Calculated properties

According to r2SCAN meta-GGA, YCo$_{4}$B$_{4}$ (P4$_{2}$/nmc) has a bulk modulus of 235 GPa.

According to r2SCAN meta-GGA, LiGe$_{3}$SbTe$_{5}$ (R3m) has a bulk modulus of 32 GPa.

At the r2SCAN+rVV10 level, chalcopyrite LiInSe$_{2}$ shows a bulk modulus of 36 GPa.

According to r2SCAN meta-GGA, Gd$_{2}$Ni$_{8}$P (Amm2) has a bulk modulus of 157 GPa.

According to r2SCAN meta-GGA, SrTh$_{3}$Bi$_{4}$ (Cmmm) has a bulk modulus of 61 GPa.

According to r2SCAN+rVV10, Ba$_{2}$NiZn (P6$_{3}$/mmc) has a bulk modulus of 19 GPa.

At the r2SCAN+rVV10 level, ordered LiIn$_{0.5}$Al$_{0.5}$Te$_{2}$ (I$\bar{4}$) shows a bulk modulus of 30 GPa.

According to r2SCAN meta-GGA, Be$_{2}$SiC$_{2}$ (P$\bar{4}$m2) has a bulk modulus of 218 GPa.